DFT results

Task: estimate the r2SCAN result for Sr2Ni3PtSn4 (No. 115).
Answer: volume-normalized absorption cross section of a small nanosphere in water (400–700 nm) 28 μm²/μm³ and volume-normalized absorption cross section of a small nanosphere in water (700–1350 nm) 6.1 μm²/μm³

Task: estimate the r2SCAN result for Ta2TeSe2 (P21/m).
Answer: volume-normalized absorption cross section of a small nanosphere in water (400–700 nm) 9.3 μm²/μm³ and volume-normalized absorption cross section of a small nanosphere in water (700–1350 nm) 6.5 μm²/μm³

Q: What does r2SCAN give for Y5Ru4Ga (No. 123)?
A: The volume-normalized absorption cross section of a small nanosphere in water (400–700 nm) is 17 μm²/μm³ and the volume-normalized absorption cross section of a small nanosphere in water (700–1350 nm) is 7.8 μm²/μm³.

Task: estimate the r2SCAN result for Zn3Ga2Al2 (No. 2).
Answer: volume-normalized absorption cross section of a small nanosphere in water (400–700 nm) 6.1 μm²/μm³ and volume-normalized absorption cross section of a small nanosphere in water (700–1350 nm) 1.7 μm²/μm³

Task: estimate the r2SCAN result for SrTaO3 (No. 74).
Answer: volume-normalized absorption cross section of a small nanosphere in water (400–700 nm) 30 μm²/μm³ and volume-normalized absorption cross section of a small nanosphere in water (700–1350 nm) 39 μm²/μm³

Task: estimate the r2SCAN result for CoPd6Au (No. 123).
Answer: volume-normalized absorption cross section of a small nanosphere in water (400–700 nm) 16 μm²/μm³ and volume-normalized absorption cross section of a small nanosphere in water (700–1350 nm) 3.4 μm²/μm³

Task: estimate the r2SCAN result for fcc Y (Fm-3m).
Answer: volume-normalized absorption cross section of a small nanosphere in water (400–700 nm) 23 μm²/μm³ and volume-normalized absorption cross section of a small nanosphere in water (700–1350 nm) 6.4 μm²/μm³

Task: estimate the r2SCAN result for VFe2Ru (No. 216).
Answer: volume-normalized absorption cross section of a small nanosphere in water (400–700 nm) 8.0 μm²/μm³ and volume-normalized absorption cross section of a small nanosphere in water (700–1350 nm) 3.6 μm²/μm³

Q: What does r2SCAN give for Y4PdPt2 (No. 166)?
A: The volume-normalized absorption cross section of a small nanosphere in water (400–700 nm) is 30 μm²/μm³ and the volume-normalized absorption cross section of a small nanosphere in water (700–1350 nm) is 7.2 μm²/μm³.

Q: What does r2SCAN give for RhZnGa4 (No. 140)?
A: The volume-normalized absorption cross section of a small nanosphere in water (400–700 nm) is 14 μm²/μm³ and the volume-normalized absorption cross section of a small nanosphere in water (700–1350 nm) is 4.3 μm²/μm³.

Task: estimate the r2SCAN result for VRh2Pt (No. 40).
Answer: volume-normalized absorption cross section of a small nanosphere in water (400–700 nm) 5.8 μm²/μm³ and volume-normalized absorption cross section of a small nanosphere in water (700–1350 nm) 2.1 μm²/μm³

Task: estimate the r2SCAN result for nickel (No. 166).
Answer: volume-normalized absorption cross section of a small nanosphere in water (400–700 nm) 13 μm²/μm³ and volume-normalized absorption cross section of a small nanosphere in water (700–1350 nm) 3.2 μm²/μm³

Q: What does r2SCAN give for Mg3Al4 (No. 166)?
A: The volume-normalized absorption cross section of a small nanosphere in water (400–700 nm) is 4.6 μm²/μm³ and the volume-normalized absorption cross section of a small nanosphere in water (700–1350 nm) is 1.9 μm²/μm³.

Task: estimate the r2SCAN result for ordered Ta0.5Nb0.5Al3 (No. 123).
Answer: volume-normalized absorption cross section of a small nanosphere in water (400–700 nm) 5.9 μm²/μm³ and volume-normalized absorption cross section of a small nanosphere in water (700–1350 nm) 1.7 μm²/μm³

Task: estimate the r2SCAN result for Ni2GaAl4 (No. 166).
Answer: volume-normalized absorption cross section of a small nanosphere in water (400–700 nm) 19 μm²/μm³ and volume-normalized absorption cross section of a small nanosphere in water (700–1350 nm) 3.7 μm²/μm³

Q: What does r2SCAN give for MgRuIrSb (No. 216)?
A: The volume-normalized absorption cross section of a small nanosphere in water (400–700 nm) is 13 μm²/μm³ and the volume-normalized absorption cross section of a small nanosphere in water (700–1350 nm) is 5.2 μm²/μm³.